First-principles data

crystal; space group; case; theory; mobility of electrons at 600 K by AMSET along the second-best axis [cm²/(V s)]; share of polar phonons in the pure crystal's scattering of electrons at 600 K [%]; rate at which polar phonons scatter electrons in the pure crystal at 600 K [per ps]; mobility with 10¹⁹ electrons per cm³ at 600 K by AMSET [cm²/(V s)]; conductivity with 10¹⁹ electrons per cm³ at 600 K by AMSET [S/cm]; peak power factor with electrons at 600 K by AMSET along the best axis [μW/(cm K²)]
BaSr2AlO4F; I4/mcm, tetragonal; temperature: 600, carriers: electrons, doping: 19; r2SCAN; 2; 99; 579.5; 3; 4; 4.3